| Crystal | Space group | Method | Unit-cell parameter a [Å] | Cell parameter along the b axis [Å] | c-axis length [Å] | Mass density [g/cc] | Average nearest-neighbor distance ⟨dNN⟩ [Å] | Mean nearest-neighbour (NN) distance of hafnium for a coordination number of 10 [Å] | experiment |
|---|---|---|---|---|---|---|---|---|---|
| hafnium disilicide (HfSi2) | P2_1/m | DFT (r2SCAN) | 3.655 | 3.644 | 7.520 | 8.022 | 2.553 | 2.781 | HfSi2 (Cmcm): density = 8.03 g/cm³ (theoretical density) |